Computed values

Task: estimate the r2SCAN result for Ba1 La2 Si4 Sr1 Zn4 [C2/m].
Answer: D_calc 5.066 g/cm3, average nearest-neighbour interatomic distance 2.744 Å, length of lattice vector a 19.75 Å, cell length b 4.255 Å, c 7.368 Å and angle between the a and c axes of the conventional cell 111.9 degrees

Task: estimate the r2SCAN result for O7 Sn2 Sr3 [Cmmm].
Answer: D_calc 5.856 g/cm3, average nearest-neighbour interatomic distance 2.202 Å, length of lattice vector a 4.094 Å, cell length b 21.32 Å, c 3.979 Å and d_avg (Sr site to first-shell neighbours) 2.818 Å

Q: What does r2SCAN give for Al2 Ta1 W1 [Cmmm]?
A: The D_calc is 10.94 g/cm3, the average nearest-neighbour interatomic distance is 2.765 Å, the length of lattice vector a is 5.530 Å, the cell length b is 8.304 Å, the c is 2.769 Å and the mean bond length between the W site and its 12 nearest neighbours is 2.824 Å.

Task: estimate the r2SCAN result for Al5N2P2Sb [R3m].
Answer: D_calc 3.318 g/cm3, average nearest-neighbour interatomic distance 2.120 Å, length of lattice vector a 3.598 Å, c 46.42 Å and d_avg (Al site to first-shell neighbours) 2.160 Å

Q: What does r2SCAN give for silver telluride [P212121]?
A: The D_calc is 8.164 g/cm3, the average nearest-neighbour interatomic distance is 2.806 Å, the length of lattice vector a is 4.536 Å, the cell length b is 7.557 Å, the c is 8.149 Å and the mean bond length between the Te site and its 6 nearest neighbours is 2.869 Å.
When Ag2Te (hessite, P21/c) is measured, the density is 8.4 g/cm³.

Task: estimate the r2SCAN result for Ge3 Hf4 Si1 [Pm].
Answer: D_calc 11.18 g/cm3, average nearest-neighbour interatomic distance 2.650 Å, length of lattice vector a 5.300 Å, cell length b 3.872 Å, c 6.951 Å and angle between the a and c axes of the conventional cell 90.20 degrees

Task: estimate the HSE06 result for Ca3 Hf1 N6 Zr2 [C2/m].
Answer: D_calc 5.963 g/cm3, average nearest-neighbour interatomic distance 2.300 Å, length of lattice vector a 5.703 Å, cell length b 9.878 Å, c 5.902 Å and angle between the a and c axes of the conventional cell 108.8 degrees

Task: estimate the r2SCAN result for As2 Ga1 In1 [P3m1].
Answer: D_calc 5.420 g/cm3, average nearest-neighbour interatomic distance 2.506 Å, length of lattice vector a 4.151 Å, c 6.866 Å and mean bond length between the As site and its 4 nearest neighbours 2.554 Å

Q: What does r2SCAN give for Ga1 O6 Ru1 Sr2 [Fm-3m] (remark: not the ground state)?
A: The D_calc is 6.177 g/cm3, the average nearest-neighbour interatomic distance is 2.108 Å, the length of lattice vector a is 7.804 Å and the mean bond length between the Ga site and its 6 nearest neighbours is 1.959 Å.

Q: What does r2SCAN give for cubic double perovskite strontium aluminum niobate (-1% biaxial strain in the (001) plane)?
A: The D_calc is 5.566 g/cm3, the average nearest-neighbour interatomic distance is 2.072 Å, the shortest O–X distance (X in the first shell) is 1.886 Å, the maximum first-shell O–neighbour separation r_max is 1.991 Å and the strain perpendicular to the (001) plane is 0.758 %.

Q: What does r2SCAN give for Cd1 Mn1 V1 [I4mm]?
A: The D_calc is 8.307 g/cm3, the average nearest-neighbour interatomic distance is 2.507 Å, the length of lattice vector a is 3.003 Å, the c is 9.681 Å and the mean bond length between the Cd site and its 14 nearest neighbours is 2.912 Å.

Task: estimate the PBEsol result for Al4 Ge3 Li4 Si1 [P-43m].
Answer: D_calc 3.025 g/cm3, average nearest-neighbour interatomic distance 2.563 Å, length of lattice vector a 5.939 Å, mean Ge–neighbor distance (8 nearest neighbors) 2.574 Å and mean Si–neighbor distance (8 nearest neighbors) 2.565 Å

Q: What does r2SCAN give for Ga1 La1 Zn1 [Imm2]?
A: The D_calc is 6.740 g/cm3, the average nearest-neighbour interatomic distance is 2.787 Å, the length of lattice vector a is 4.626 Å, the cell length b is 7.686 Å, the c is 7.595 Å and the mean Ga–neighbor distance (3 nearest neighbors) is 2.652 Å.

Task: estimate the r2SCAN+rVV10 result for S1 Se2 Te3 Zr3 [Cm].
Answer: D_calc 5.497 g/cm3, average nearest-neighbour interatomic distance 2.703 Å, length of lattice vector a 14.58 Å, cell length b 3.858 Å, c 9.590 Å and angle between the a and c axes of the conventional cell 108.5 degrees

Q: What does PBEsol give for Gd3 Rh1 Zn2 [P4/mmm]?
A: The D_calc is 9.142 g/cm3, the average nearest-neighbour interatomic distance is 3.001 Å, the length of lattice vector a is 3.505 Å, the c is 10.43 Å and the d_avg (Gd site to first-shell neighbours) is 3.177 Å.

Task: estimate the r2SCAN result for C1 In1 Mo1 Ta1 [P-3m1].
Answer: D_calc 11.11 g/cm3, average nearest-neighbour interatomic distance 2.350 Å, length of lattice vector a 3.141 Å, c 14.12 Å and mean bond length between the Mo site and its 3 nearest neighbours 2.125 Å

Q: What does r2SCAN give for Al2Tl2SSe3 [P3m1]?
A: The D_calc is 6.578 g/cm3, the average nearest-neighbour interatomic distance is 2.722 Å, the length of lattice vector a is 3.724 Å, the c is 15.38 Å and the mean bond length between the Al site and its 6 nearest neighbours is 2.550 Å.

Task: estimate the r2SCAN result for Ca1 Ge1 Rh1 Si2 [I4mm].
Answer: D_calc 5.077 g/cm3, average nearest-neighbour interatomic distance 2.512 Å, length of lattice vector a 4.173 Å, c 10.21 Å and mean bond length between the Ca site and its 17 nearest neighbours 3.271 Å

Q: What does PBEsol give for KNO3 [R32]?
A: The D_calc is 1.958 g/cm3, the average nearest-neighbour interatomic distance is 1.552 Å, the length of lattice vector a is 5.516 Å, the c is 9.760 Å and the mean bond length between the K site and its 6 nearest neighbours is 2.726 Å.
Measurements on KNO3 (niter, orthorhombic, Pnma) find a density of 2.1 g/cm³.

Q: What does r2SCAN give for Al1 Mn2 Mo1 [Fm-3m] (-1.5% biaxial strain in the (001) plane) (remark: doubtful)?
A: The D_calc is 6.747 g/cm3, the average nearest-neighbour interatomic distance is 2.651 Å, the shortest Mn–X distance (X in the first shell) is 2.651 Å, the maximum first-shell Mn–neighbour separation r_max is 2.651 Å and the strain perpendicular to the (001) plane is 2.016 %.

Task: estimate the r2SCAN result for Rh1 Zn1 Zr2 [Fm-3m].
Answer: D_calc 8.037 g/cm3, average nearest-neighbour interatomic distance 2.866 Å, length of lattice vector a 6.618 Å and mean bond length between the Zr site and its 8 nearest neighbours 2.866 Å

Task: estimate the r2SCAN result for Ga5P2AsSb2 [I-4m2].
Answer: D_calc 5.049 g/cm3, average nearest-neighbour interatomic distance 2.476 Å, length of lattice vector a 4.081 Å, c 28.78 Å and mean bond length between the Ga site and its 4 nearest neighbours 2.500 Å

Q: What does r2SCAN give for In4 Ti5 Zn2 Zr1 [I4mm]?
A: The D_calc is 6.994 g/cm3, the average nearest-neighbour interatomic distance is 2.871 Å, the length of lattice vector a is 4.205 Å, the c is 24.72 Å, the mean Zr–neighbor distance (12 nearest neighbors) is 2.970 Å and the mean Ti–neighbor distance (12 nearest neighbors) is 2.953 Å.

Task: estimate the r2SCAN+rVV10 result for Sc4 Te3 [R-3m].
Answer: D_calc 5.186 g/cm3, average nearest-neighbour interatomic distance 2.903 Å, length of lattice vector a 3.974 Å, c 39.51 Å and mean bond length between the Te site and its 6 nearest neighbours 2.912 Å